Computed values

- P2TeS6 in No. 146: r2SCAN+rVV10 and r2SCAN C15 -4.8 GPa
- MnGe2F6 in No. 14, at 300 K: r2SCAN+U median speed of the phonons responsible for heat conduction along the hardest heat-flow direction 1.1 km/s, median τ of heat-carrying phonons along the direction of lowest κ 4.0 ps
- SrPdSi in No. 198, free holes: r2SCAN+SOC (remark: The undoped crystal's own electrons and holes change the coefficient by 10 μV/K or more up to 10²¹ per cm³ at 300 K, up to 10²¹ at 600 K and up to 10²¹ at 900 K, and the second set's often at heavier doping and lower temperature too. Those values hang on the overlap, and on giving electrons and holes the same relaxation time. HSE06 gives these bands no gap) maximum power factor per unit relaxation time (PF/τ) at room temperature 1.4 ×10¹⁰ W/(m K² s), maximum power factor per unit relaxation time (PF/τ) at 600 K 5.8 ×10¹⁰ W/(m K² s), maximum power factor per unit relaxation time (PF/τ) at 900 K 13 ×10¹⁰ W/(m K² s)
- HfTe4 in No. 124: r2SCAN+rVV10 atomic volume 31.3 Å3/atom